When a surface Rh atom (bonded to 9 Rh, and to O of the adsorbate; 0.1 Å above the adsorbate-free surface's top heavy atom) beside reacted WOCl4 (split into Cl2OW (on Rh) and 2 × Cl (on Rh)) on bare Rh(111) slab (surface coverage 1.01 nm⁻²) is calculated with RPBE ΔSCF on r2SCAN+rVV10 geometries (remark: its lab check passed, but had no case like this; other products may be lower), the EB(Rh 3d5/2) (EF = 0, calibrated to one experimental line) is 306.90 eV and the ΔBE(Rh 3d5/2) vs. the substrate peak is -0.32 eV.